Crystal & Case & Functional & Remark & ΔE$_{B}$(Zn 2p) with respect to the pristine-film Zn average [eV] \\
\hline
amorphous InGaZnO4 (cooled at 270 K/ps) & Zn atom (with a share of the trapped electrons; neighbours O at 1.92, 2.10 and 2.19 Å; nearest metal In at 2.68 Å; 1.73 Å from the defect) at an O vacancy (charge 0; the missing O was bonded to 1 In and 3 Zn; nearest metals In at 1.4 Å, Zn at 1.7 Å, Zn at 2.1 Å, Zn at 2.4 Å and Ga at 3.7 Å) & LAK ΔSCF on r²SCAN geometries & not checked against measurements; a learned potential made the glass & 0.67 \\